[r²SCAN+rVV10//rev-vdW-DF2] the reaction CH3CHCH* → CH3CCH* + H* on Al/Ni-terminated NiAl(110) (remark: not checked against measurements): ΔE_r (each adsorbed species calculated separately) = -0.42 eV
[rev-vdW-DF2//r²SCAN+rVV10] CoCl2(10-14), reaction Co(CH3)* + Cl* + CH4(g) → Co(CH3)2* + HCl(g) at a top Co atom (originally bonded to 5 Cl), 1.49 nm² cell (remark: not checked against measurements; another spin state is close in energy; its electronic state is in doubt): energy of reaction for ligand uptake = 0.89 eV